At the Hartree-Fock level, Ca3MgC6 (Pm) shows a modulus of rigidity (Hill average) of 21.68 GPa, a polycrystalline Young's modulus (Hill) of 58.57 GPa, a highest zone-center phonon frequency of the computed cell of 1736 1/cm, a Poisson's ratio from the Hill-averaged bulk and shear moduli of 0.351, an aggregate compressional wave velocity V<sub>P</sub> of 6.697 km/s and a transverse elastic wave velocity in the polycrystal of 3.210 km/s.
According to MACE-MPA-0 (machine-learned potential), VFe2Pd2Pt4 (Cm) has a modulus of rigidity (Hill average) of 83.20 GPa, a polycrystalline Young's modulus (Hill) of 220.4 GPa, a highest zone-center phonon frequency of the computed cell of 253.3 1/cm, a mixing energy relative to VFe<sub>2</sub>Pd<sub>6</sub> and VFe<sub>2</sub>Pt<sub>6</sub> in the Fmmm structure of -11.05 meV/atom, a Poisson's ratio from the Hill-averaged bulk and shear moduli of 0.324 and an aggregate compressional wave velocity V<sub>P</sub> of 4.669 km/s.